With PBEsol, we obtain for Zn$_3$Hg$_2$STe$_4$ in R3m a density of 6.603 g cm⁻³, a mean nearest-neighbour (NN) spacing of 2.608 Å, a lattice constant a of 4.316 Å, a c-axis length of 53.30 Å and a mean Zn-site bond distance (CN = 4) of 2.610 Å.